formula & space group & theory & result \\
\hline
Y2HfCo2 & Immm & r2SCAN & number of 4d electrons per yttrium atom in filled states 2.1; centroid of the occupied Y 4d PDOS (E$_{F}$ = 0) -1.80 eV; number of 5d electrons per hafnium atom in filled states 3.1; centroid of the occupied Hf 5d PDOS (E$_{F}$ = 0) -1.66 eV; number of 3d electrons per cobalt atom in filled states 7.9; centroid of the occupied Co 3d PDOS (E$_{F}$ = 0) -1.78 eV \\
Sr3Au11 & Immm & r2SCAN & average Bader volume of Sr 18.3 Å³; average Bader volume of Au 23.4 Å³ \\